HSE06 hybrid DFT gives UCa2N3 in Immm, orthorhombic a calculated lowest direct bandgap of 2.51 eV. HSE06 hybrid DFT predicts that C8H17Cl4N3O4Sn in Ima2, orthorhombic has a calculated lowest direct bandgap of 5.13 eV, a calculated SOC-corrected band gap of 5.11 eV and a calculated lowest direct energy gap with spin–orbit effects of 5.12 eV.